DFT results

Compound; Space group; Theory; E_mix (ref. Ti₃AlC and Ti₃SnC, both Pm3̄m) [meV per atom]
Ti6AlSnC2; Fm-3m; RPA@r2SCAN; -3.408